| formula | case | functional | remark | C_Q (e²qQ/h) of ⁶⁷Zn [MHz] | quadrupolar asymmetry parameter ηQ |
|---|---|---|---|---|---|
| InGaZnO4 quenched into the amorphous state at 3 K ps⁻¹ | Zn atom (bonded to 4 O at 1.97 to 2.06 Å), sample 4, generated by quenching, no defect introduced | DFT-r2SCAN | such values missed their lab check; a learned potential made the glass | 24.9 | 0.29 |